First-principles data

## CoFeNiO₄ (Imma, no. 74), V_{O} (q = 0) defect (next to 1 Co, 1 Fe and 2 Ni), 28-atom supercell, elemental reference states
r²SCAN+rVV10 results
remark: doubtful: it includes the strain energy of another functional's geometry
E_form: 5.23 eV

## TiNb2 (I4/mmm), (110) surface, 11.5 Å film
MACE-MPA-0 (machine-learned potential) results
surface energy γ: 1.84 J/m2

## ZrGaSe (P4/nmm, no. 129)
DFT (PBEsol) results
density of states N(E) averaged over approximately EF ± 0.2 eV: 0.503 states/eV per atom

## Zr₆MnSi₂ (P31m, no. 157)
DFT (PBEsol) results
density of states N(E) averaged over approximately EF ± 0.4 eV: 1.002 states/eV per atom

## CrIr₅ (Amm2, no. 38), (110) surface, 3.4 Å thin film
r2SCAN meta-GGA results
remark: doubtful
surface energy γ: 2.78 J/m2

## Fe13Ge3 (Pm-3m), Os substituting for Fe (site 2 of 4), 1 in 26
r²SCAN+rVV10 results
density of states N(E) averaged over approximately EF ± 0.4 eV: 0.689 states/eV per atom
spin polarization near the Fermi level: -37.00 %
total magnetic moment per cell: 63.55 μB
largest atomic spin magnetic moment: 2.863 μB

## GaAl3N3Sb (P3m1), sheet, 2 layers
rVV10 results
remark: doubtful
cleaving energy: 0.63 J/m2

## SnGe5Si2 (I-4), Al substituting for Sn, 1 in 5
r2SCAN meta-GGA results
unit-cell parameter a: 5.705 Å
c: 11.37 Å
doped-site bond distance d_avg, averaged over the 4 nearest neighbours: 2.473 Å
lattice volume change on a per-atom basis: -0.916 %